DFT results

Within r2SCAN-D4//ωB97X-D3(BJ), the gas-phase dissociative electron attachment e⁻ + Me2CO → CH3C(O)CH2 + H⁻ (parent molecule: acetone) (remark: not checked against measurements) is found to have a thermochemical threshold at 0 K of 3.19 eV.

Within r2SCAN-D4//ωB97X-D3(BJ), the gas-phase dissociative electron attachment e⁻ + Hhfac → CF3C(OH)CHCO⁻ (rearranged) + CF3 (parent molecule: hexafluoroacetylacetone (enol)) (remark: not checked against measurements) is found to have a thermochemical threshold at 0 K of 0.01 eV.

the gas-phase ion-pair formation e⁻ + HNsBu2 → CH3CH2CH(CH3)NH⁺ (rearranged) + CH3CHCH2CH3⁻ + e⁻ (parent molecule: di-sec-butylamine) was studied in ωB97M-V//ωB97X-D3(BJ) (remark: not checked against measurements), where its thermochemical threshold at 0 K equals 8.29 eV.

the gas-phase dissociative ionization e⁻ + MoCpH(CO)2 → MoCpH(CO)⁺ + CO + 2 e⁻ was studied in PBE0-D3(BJ)//ωB97X-D3(BJ) (remark: not checked against measurements; a ground state's spin is unsure), where its thermochemical threshold at 0 K equals 8.93 eV.

Within B2GP-PLYP-D3(BJ)//ωB97X-D3(BJ), the process e⁻ + Al(NH$_2$)$_3$ → Al(NH$_2$)$_2$ + NH$_2$⁻ (dissociative attachment, gas phase) (remark: not checked against measurements) is found to have a thermochemical threshold at 0 K of 3.90 eV.

the gas-phase dissociative electron attachment e⁻ + SiFCl2Br → SiFClBr + Cl⁻ was studied in r2SCAN-D4//ωB97X-D3(BJ) (remark: not checked against measurements), where its thermochemical threshold at 0 K equals 1.04 eV.

the electron-induced loss of a singly charged hydrogen cation from gas-phase GaH(NH$_2$) leaving neutral Ga(NH$_2$) and 2 free electrons was studied in r2SCAN-D4//ωB97X-D3(BJ) (remark: not checked against measurements), where its thermochemical threshold at 0 K equals 15.05 eV.

the ionizing electron–Zn(NH$_2$) collision yielding NH$_2$⁺ + Zn + 2e in the gas phase was studied in CCSD(T)//ωB97X-D3(BJ) (remark: not checked against measurements), where its thermochemical threshold at 0 K equals 12.18 eV.

Within PBE0-D3(BJ)//ωB97X-D3(BJ), the gas-phase dissociative electron attachment e⁻ + GeMe3(NSi2H6) → GeMe3 + NSi2H6⁻ (remark: not checked against measurements) is found to have a thermochemical threshold at 0 K of 1.19 eV.

Within PBE0-D3(BJ)//ωB97X-D3(BJ), the gas-phase dissociative electron attachment e⁻ + GeMe3Cl → GeMe3⁻ + Cl (remark: not checked against measurements) is found to have a thermochemical threshold at 0 K of 3.35 eV.

Within B2GP-PLYP-D3(BJ)//ωB97X-D3(BJ), the electron-induced dipolar dissociation of gaseous H$_3$PO$_3$ into HOPHO⁺ and OH⁻ (parent molecule: phosphonic acid) (remark: not checked against measurements) is found to have a thermochemical threshold at 0 K of 11.50 eV.

Within PBE0-D3(BJ)//ωB97X-D3(BJ), electron-impact cracking of CoF(CO)$_2$ gas to Co(CO)$_2$⁺ + F + 2e⁻ (remark: not checked against measurements) is found to have a thermochemical threshold at 0 K of 11.45 eV.

Within ωB97M-V//ωB97X-D3(BJ), the gas-phase ion-pair formation e⁻ + Zn(NMe2)2 → Zn(NMe2)⁺ + NMe2⁻ + e⁻ (remark: not checked against measurements) is found to have a thermochemical threshold at 0 K of 9.77 eV.

Within B2GP-PLYP-D3(BJ)//ωB97X-D3(BJ), the gas-phase dissociative electron attachment e⁻ + Fe(iPr-amd) → Fe⁻ + iPr-amd (iPr-amd: N,N'-diisopropylacetamidinato) (remark: not checked against measurements; a ground state's spin is unsure) is found to have a thermochemical threshold at 0 K of 2.84 eV.

Within ωB97M-V//ωB97X-D3(BJ), the Se(CF$_3$)⁻ + CF$_3$ channel of dissociative attachment to Se(CF$_3$)$_2$ in the gas phase (remark: not checked against measurements) is found to have a thermochemical threshold at 0 K of -0.19 eV.

the gas-phase dissociative ionization e⁻ + SnMe2(OH)2 → SnMe(OH)2⁺ + CH3 + 2 e⁻ was studied in PBE0-D3(BJ)//ωB97X-D3(BJ) (remark: not checked against measurements), where its thermochemical threshold at 0 K equals 10.01 eV.

Within r2SCAN-D4//ωB97X-D3(BJ), the gas-phase dissociative electron attachment e⁻ + TiCp2Me2 → TiCpMe2 + Cp⁻ (remark: not checked against measurements) is found to have a thermochemical threshold at 0 K of 1.50 eV.

Within ωB97M-V//ωB97X-D3(BJ), the gas-phase dipolar dissociation e⁻ + SrBr → Sr⁺ + Br⁻ + e⁻ (remark: not checked against measurements) is found to have a thermochemical threshold at 0 K of 6.00 eV.

the Sc(SH)⁻ + SH channel of dissociative attachment to Sc(SH)$_2$ in the gas phase was studied in r2SCAN-D4//ωB97X-D3(BJ) (remark: not checked against measurements), where its thermochemical threshold at 0 K equals 2.89 eV.

Within r2SCAN-D4//ωB97X-D3(BJ), the gas-phase dissociative ionization e⁻ + SiH3(hfac) → SiH3 + hfac⁺ (rearranged) + 2 e⁻ (hfac: hexafluoroacetylacetonato) (remark: not checked against measurements) is found to have a thermochemical threshold at 0 K of 13.92 eV.

the gas-phase dissociative electron attachment e⁻ + Si(allyl)Me3 → SiMe3⁻ + allyl was studied in r2SCAN-D4//ωB97X-D3(BJ) (remark: not checked against measurements), where its thermochemical threshold at 0 K equals 2.20 eV.

Within CCSD(T)//ωB97X-D3(BJ), the reaction GaCl(NH$_3$)(g) + e⁻ → Ga(NH$_3$)⁻(g, weakly bound fragment complex) + Cl(g) (remark: not checked against measurements) is found to have a thermochemical threshold at 0 K of 4.64 eV.

Within B2GP-PLYP-D3(BJ)//ωB97X-D3(BJ), the gas-phase dissociative ionization e⁻ + TaEtCl2 → TaCl2 + C2H5⁺ + 2 e⁻ (remark: not checked against measurements; a ground state's spin is unsure) is found to have a thermochemical threshold at 0 K of 10.97 eV.

Within r2SCAN-D4//ωB97X-D3(BJ), the gas-phase dissociative ionization e⁻ + Ir(MeCp)(C4H6) → Ir(C4H6)⁺ + MeCp + 2 e⁻ (ligand: butadiene) (remark: not checked against measurements) is found to have a thermochemical threshold at 0 K of 11.61 eV.

Within ωB97M-V//ωB97X-D3(BJ), the gas-phase ion-pair formation e⁻ + Ti(NEtMe)4 → Ti(NEtMe)3⁺ (rearranged) + NEtMe⁻ + e⁻ (remark: not checked against measurements) is found to have a thermochemical threshold at 0 K of 8.09 eV.

Within r2SCAN-D4//ωB97X-D3(BJ), the gas-phase dissociative electron attachment e⁻ + Co(OMe)2 → Co(OMe) + OCH3⁻ (remark: not checked against measurements; a ground state's spin is unsure) is found to have a thermochemical threshold at 0 K of 2.46 eV.

the gas-phase dissociative electron attachment e⁻ + SiEt(OMe) → SiEt⁻ + OCH3 was studied in ωB97M-V//ωB97X-D3(BJ) (remark: not checked against measurements), where its thermochemical threshold at 0 K equals 3.95 eV.

Within PBE0-D3(BJ)//ωB97X-D3(BJ), the gas-phase dissociative electron attachment e⁻ + GaMe(OAc) → Ga(OAc) + CH3⁻ (remark: not checked against measurements) is found to have a thermochemical threshold at 0 K of 1.17 eV.

the gas-phase dissociative electron attachment e⁻ + Hmmp → CH3OCHC(CH3)2OH⁻ + H (parent molecule: 1-methoxy-2-methyl-2-propanol) was studied in PBE0-D3(BJ)//ωB97X-D3(BJ) (remark: not checked against measurements), where its thermochemical threshold at 0 K equals 3.73 eV.

Within B2GP-PLYP-D3(BJ)//ωB97X-D3(BJ), the polar dissociation of an isolated NiOF molecule to NiF⁺ and O⁻ by electron impact (remark: not checked against measurements) is found to have a thermochemical threshold at 0 K of 12.16 eV.

Within B2GP-PLYP-D3(BJ)//ωB97X-D3(BJ), the gas-phase dissociative ionization e⁻ + ZnEt(tBu) → Zn(tBu)⁺ + C2H5 + 2 e⁻ (remark: not checked against measurements) is found to have a thermochemical threshold at 0 K of 9.14 eV.

electron-impact cracking of SnFCl$_2$ gas to SnFCl⁺ + Cl + 2e⁻ was studied in PBE0-D3(BJ)//ωB97X-D3(BJ) (remark: not checked against measurements), where its thermochemical threshold at 0 K equals 12.12 eV.